When Os on Al's site in wurtzite AlN (P63mc) (charge -1, spin 1, about C3v symmetry, nucleus: Os with 4 N at 2.11 to 2.17 Å, part of the defect and with the most spin) is calculated with hybrid DFT (HSE06) (remark: transition-metal guests' couplings missed their lab check; much of the isotropic part may be the PAW potential's error; the PAW potential made test molecules' isotropic parts too large; the orbital term is left out, and may be large; the isotropic part lacks core polarization; in a test radical the isotropic part was over 25% off the all-electron value), the principal value of A(¹⁸⁹Os) with the smallest absolute value is -104 MHz, the ¹⁸⁹Os A-tensor principal component (middle by magnitude) is -104 MHz and the strongest principal component of the osmium-189 hyperfine interaction is -343 MHz.